compound & symmetry & theory & remark & E$_{mix}$ (ref. Cs$_{2}$KMoBr$_{6}$ and Cs$_{2}$KMoF$_{6}$, both Fm-3m) [meV atom⁻¹] \\
\hline
Cs$_{2}$KMoBr$_{3}$F$_{3}$ & Fmm2 & HSEsol & doubtful: the cell and its end members may not have kept one structure & 50.63 \\